Computed values

monoclinic TaGaCoS₅ (space group No. 11); r²SCAN+rVV10; magnetization M: 0.00 μB/atom
tetragonal HgLi₂Te₂ (space group No. 122); HSE06; calculated minimum direct energy gap: 1.71 eV; bandgap calculated with spin–orbit coupling (SOC): 1.44 eV
tetragonal Al₂Co₂Mn₂SrGe₂ (space group No. 99); r2SCAN; bulk modulus K: 75 GPa
Ni6GeO8 (space group Fm-3m); r²SCAN+U; largest atomic magnetic moment: 1.67 μB; saturation magnetisation μ_0M_s: 0.00 T; min(E_non-FM) − E_FM: -98.5 meV per magnetic atom